When the point defect Hᵢ in AsInLi₄O₆ (space group C2, no. 5) is calculated with HSE06, the trap level E_t − E_v (+/-) is 3.74 eV and the trap depth E_c − E_t (+/-) is 1.15 eV. We ran DD-RSH-CAM on S vacancy in BiS2 (space group C2/m) (site 4i at 0.42 0 0.47) and found that its trap level E_t − E_v (0/2-) is 1.25 eV and its trap depth E_c − E_t (0/2-) is 0.40 eV. We ran HSE06 on the point defect I(Se) in AsGeSe (space group Pnna, no. 52) and found that its trap level E_t − E_v (+/-) is 1.67 eV and its trap depth E_c − E_t (+/-) is 0.63 eV. When the point defect Sm(Cd) in spinel CdSc₂Se₄ is calculated with r²SCAN+rVV10 with HSE06 band edges (remark: 4f levels left out), the trap level E_t − E_v (+/0) is 1.34 eV and the trap depth E_c − E_t (+/0) is 0.01 eV. When the point defect V(Ca) in CaS₄Y₂ (space group Pnma, no. 62) is calculated with r²SCAN with HSE06 band edges (remark: further charges may be stable), the trap level E_t − E_v (2+/-) is 0.53 eV, the trap depth E_c − E_t (2+/-) is 1.94 eV, the trap level E_t − E_v (-/2-) is 0.79 eV and the trap depth E_c − E_t (-/2-) is 1.68 eV. When the point defect Hᵢ in LiNbO3-type MgO₃Ti (space group R3c, no. 161) is calculated with HSE06, the trap level E_t − E_v (+/0) is 4.21 eV, the trap depth E_c − E_t (+/0) is 0.90 eV, the trap level E_t − E_v (0/-) is 4.85 eV and the trap depth E_c − E_t (0/-) is 0.26 eV. When C on O's site next to Zr on Al's site in alpha-Al2O3 (space group R-3c) is calculated with HSE06 (remark: C_O–Zr_Al(-2) is lower with its parts further apart; C_O–Zr_Al(-2) has rearranged away from the named sites; the host may rearrange around C_O–Zr_Al(-2)), the trap level E_t − E_v (-/2-) is 7.45 eV and the trap depth E_c − E_t (-/2-) is 0.65 eV. We ran HSE06 on La on Zr's site next to Ta on Hf's site in HfZrO4 (space group Pc) (an ordered alloy) (remark: the host may rearrange around La_Zr–Ta_Hf(+2)) and found that its trap level E_t − E_v (2+/+) is 0.42 eV and its trap depth E_c − E_t (2+/+) is 5.16 eV.